{"compound": "clean Mo(110)", "system": "MoOF4 adsorbed on a full inhibitor layer of (dimethylamino)trimethylsilane (bound by SiMe3(NMe2) → SiC5H14N* + ½ H2; 2.0 per nm²), 1.54 nm² cell", "method": "r2SCAN+rVV10", "remark": "the inhibitors move aside, over an unknown barrier", "shortest distance from the molecule's O to the surface's Mo [angstrom]": 2.03, "closest-contact distance r_min from adsorbate Mo to surface Mo [angstrom]": 2.43, "height of the precursor's Mo relative to the undisturbed layer's topmost non-H atom [angstrom]": -2.5, "q_Bader of the adsorbed molecule [e]": -2.18}